Calculated properties

Within BLYP, LuNiAl₂(001) (Cmcm) (t_film = 6.8 Å) (remark: doubtful: it includes the strain energy of another functional's geometry) is found to have a surface energy of 1.34 J/m².
Within PET-OMat-S (machine-learned potential), Zr at the Nb position (Zr_Nb) in Nb₂MoCo (Fm3̄m) (1 in every 16 substituted) is found to have a substitution energy of -0.26 eV.
A neutral W-site vacancy (V_W) (site 2 of 2) in WIr₂Rh (Amm2) (32-atom supercell, referenced to the pure elements) was studied in DFT (PBEsol), where its defect formation energy equals 2.89 eV.
Within PET-OMat-S (machine-learned potential), Hf₃Zr₃AuSb₂ (P6̄2m) is found to have an elastic constant C44 of 66.28 GPa, a Poisson's ratio (Hill average) of 0.327, a longitudinal speed of sound in a polycrystal of 4.085 km/s, a transverse speed of sound in a polycrystal of 2.070 km/s and an elastic Debye temperature of 246.5 K.
A neutral Co-site vacancy (V_Co) (site 1 of 4) in Ti₃NbCo₈ (Cm) (36-atom supercell, referenced to the pure elements) was studied in DFT (r2SCAN), where its defect formation energy equals 1.64 eV.
Sn substituting for In in Li2AgInCl6 (R3) (1 in 4) was studied in hybrid DFT (HSE06), where its theoretical gap between filled and empty levels equals 0.933 eV, its net spin moment of the cell equals 1 μB and its largest spin moment on one atom equals 0.299 μB.
Ta at the Ti position (Ta_Ti) in TiWPt₂Si₄ (P4/mmm) (1 in every 4 substituted) was studied in DFT (r2SCAN), where its substitution energy equals 0.81 eV.
BaPt₄In₆(100) (I4̄2m) (t_film = 10.6 Å) was studied in DFT (PBEsol), where its density of states within about 0.2 eV of the Fermi level equals 0.589 states/eV per atom.